First-principles data

IrCo3Ni2 (P3m1) / mTASK / near-Fermi-level density of states (DOS, window half-width ≈ 0.2 eV): 0.699 states/eV per atom / spin polarisation near the Fermi level: -59.07 % / highest spin moment of any atom: 2.122 μ_B